Simulation summary

VMnRuCo (110) (F-43m), 4.1 Å thick film
functional: PBEsol
remark: doubtful
work function: 4.71 eV